Simulation summary

At the DFT-r2SCAN level, an O vacancy near the interface of amorphous Al2O3 on β-Ga2O3(-201) (1.1 Å into the amorphous Al2O3 from interface 1, at a site bonded to 3 Al) (remark: one site in one model; shallow levels aren't counted; a lower structure may be missing) shows a stable charge state q for E_F at valence-band maximum of β-Ga2O3 of 2 e and a favored defect charge state with the Fermi level at E_C of β-Ga2O3 of 0.00 e.